{"compound": "FeCoSb4", "space_group": "P2/m", "system": "(110) surface, 5.6 Å film", "method": "DFT (LDA)", "magnetic moment [μB per atom]": 0.0}
{"compound": "Ag₂GaAl₄", "space_group": "R-3m", "method": "DFT-r2SCAN", "enthalpy of formation [eV/atom]": 0.0}
{"compound": "TaSi₂", "space_group": "P3₁12", "system": "Fe on the Ta site (FeTa), 1 in 9", "method": "DFT-r2SCAN", "near-Fermi-level density of states (DOS, window half-width ≈ 0.4 eV) [states/eV per atom]": 0.289}
{"compound": "IrRh₄Al₅(110) slab", "space_group": "P4/mmm", "system": "8.4 Å film", "method": "HSE03", "near-Fermi-level density of states (DOS, window half-width ≈ 0.2 eV) [states/eV per atom]": 0.311}
{"compound": "TlF", "space_group": "Pmmn", "system": "(010) surface, 8.9 Å film", "method": "DFT-HSE06", "conduction band minimum below the vacuum level [eV]": 2.1}
{"compound": "CrMnIrSi", "space_group": "F-43m", "method": "DFT-r2SCAN", "remark": "doubtful", "near-Fermi-level density of states (DOS, window half-width ≈ 0.2 eV) [states/eV per atom]": 0.312, "Fermi velocity averaged over the Fermi surface [10⁵ m/s]": 2.000, "spin polarisation near the Fermi level [%]": 100, "largest local spin magnetic moment μ_spin [μ_B]": 3.424}
{"compound": "Ag₃Ga₂AlSe₆", "space_group": "I-4", "system": "Ge on the Ga site (GeGa) (site 2 of 3), 1 in 4", "method": "DFT-PBEsol", "remark": "doubtful", "net spin magnetization integrated over the cell [μ_B]": 0.225, "largest local spin magnetic moment μ_spin [μ_B]": 0.034}
{"compound": "CsNiF₃", "space_group": "R3m", "system": "Sb on the Ni site (SbNi) (site 1 of 2), 1 in 6", "method": "DFT-PBEsol", "remark": "doubtful: the moment doesn't fit the electron count, so bands are partly filled on this k-mesh", "computed largest energy gap near the Fermi level [eV]": 0.565, "computed energy of the lowest unoccupied state relative to the highest occupied state [eV]": 0.000}